- MgLa2PtO6 (P21/c), (010) surface, 5.6 Å film: HSE06 hybrid DFT calculated band gap 1.89 eV
- KHSe (Cc, #9): DSH calculated band gap 5.64 eV
- Hf3ZrPd4Ge4 (Pm): HSE06 hybrid DFT calculated band gap 0.00 eV
- Co$_3$Ni (11-20) (R-3m, #166), slab thickness = 4.9 Å: HSE06 hybrid DFT calculated band gap 0.00 eV
- Mo$_3$S$_2$Se$_4$ (Cm, #8), two-dimensional structure, 1 ML: HSE06+D3(BJ) calculated band gap 1.99 eV
- Ga$_3$P$_2$As (010) (Cc, #9), slab thickness = 11.7 Å: HSE06 hybrid DFT calculated band gap 1.71 eV
- CdGaSbSe (R3m), (11-20) surface, 10.8 Å film: HSE06 hybrid DFT calculated band gap 1.70 eV
- Sc4InGa (Amm2): HSE06 hybrid DFT calculated band gap 0.00 eV
- Lu$_3$InO$_6$ (R-3, #148): HSE06 hybrid DFT calculated band gap 4.88 eV
- Zr$_4$O$_4$Te$_3$S (I4mm, #107): HSE06+D3 calculated band gap 1.42 eV
- LaCu$_2$SnSb (P4/nmm, #129): DFT-LDA calculated band gap 0.00 eV
- MgVO$_3$ (010) (Cmcm, #63), slab thickness = 15.2 Å: HSE06 hybrid DFT calculated band gap 3.59 eV
- ZrTe$_2$ (zirconium(IV) telluride) (C2/m, #12), (100) surface plane, slab thickness = 9.5 Å: HISS calculated band gap 0.00 eV
- IrBiSb (100) (P2$_1$/c, #14), slab thickness = 6.1 Å: rev-vdW-DF2 calculated band gap 0.00 eV
- Ti$_5$Ru$_3$ (110) (P4/mmm, #123), slab thickness = 8.6 Å: HSE06 hybrid DFT calculated band gap 0.00 eV
- SnGePt$_2$O$_8$ (Immm, #71): HSE06 hybrid DFT calculated band gap 1.35 eV
- AsSeCl (P2$_1$/m, #11), two-dimensional structure, N = 2 layers: GW (G₀W₀@PBEsol) calculated band gap 1.99 eV
- rutile stannic oxide (101) (P4$_2$/mnm, #136), slab thickness = 5.3 Å: TASK calculated band gap 2.07 eV; vs experimental value: SnO2 (P42/mnm): band gap 3.5 eV (n-type electrode)
- Au$_2$Al (001) (Pnma, #62), slab thickness = 17.7 Å: HSEsol calculated band gap 0.00 eV; vs experimental value: bulk Au2Al (phase not stated): band gap 0 eV (metallic, no gap)
- CsC2N5 (C2/c): r2SCAN meta-GGA calculated band gap 4.69 eV
- Mg$_2$Hg$_2$SeTe$_3$ (Cm, #8): HSE06 hybrid DFT calculated band gap 0.44 eV
- Ba$_2$AuP, (110)-oriented slab, around 8 Å in thickness, indices relative to the ordered structure's axes, outermost P exchanged for As: DFT-LDA calculated band gap 0.15 eV
- SrScHfPt$_2$ (100) (I-4m2, #119), slab thickness = 6.8 Å: HSE06 hybrid DFT calculated band gap 0.00 eV
- GaNbO$_4$ (gallium orthoniobate) (I4$_1$md, #109), (110) surface plane, slab thickness = 9.3 Å: r2SCAN+rVV10 calculated band gap 3.00 eV